DFT results

## AgHg2AlSe4 (I-42m, No. 121), (100)-oriented surface, film 6.0 angstroms in thickness
rMS-RPBEl results
E_vac − E_VBM: 5.96 eV

## Cs2Sr2PAs (P4mm, No. 99), neutral V_Cs (next to 1 P), 24-atom supercell, referenced to the pure elements
vdW-DF2 results
E_form: 1.66 eV